DFT results

According to r²SCAN, CsF6ScZn (P312, #149) has a volume of 19 Å³ per atom. According to r²SCAN, Fe4Cu5 (I4/mmm) has a transverse sound velocity vt of the polycrystalline aggregate of 2.355 km/s and a Debye characteristic temperature from elastic data of 347.1 K.